First-principles data

An O atom (bonded to 3 Ga; 3.08 Å from the defect) at an O vacancy (charge 0; the missing O was bonded to 2 Ga and 1 Zn; nearest metals Ga at 1.4 Å, Zn at 1.7 Å, Ga at 1.8 Å, Zn at 3.3 Å and Ga at 3.5 Å) in non-crystalline Ga-Zn oxide of metal composition Ga:Zn = 2:1 was studied in DFT (r2SCAN) (remark: such values missed their lab check; a learned potential made the glass), where its C_Q(¹⁷O) equals 4.15 MHz and its quadrupolar asymmetry equals 0.77.
An O atom (bonded to 2 Ga and 1 Zn; to 2 Ga and 2 Zn without the defect; 3.10 Å from the defect) at an O vacancy (charge +2; the missing O was bonded to 2 Ga and 1 Zn; nearest metals Ga at 2.0 Å, Ga at 2.1 Å, Zn at 2.5 Å, Ga at 3.6 Å and Zn at 3.7 Å) in non-crystalline Ga-Zn oxide of metal composition Ga:Zn = 5:1 was studied in DFT (r2SCAN) (remark: such values missed their lab check; a learned potential made the glass), where its C_Q(¹⁷O) equals 4.44 MHz and its quadrupolar asymmetry equals 0.85.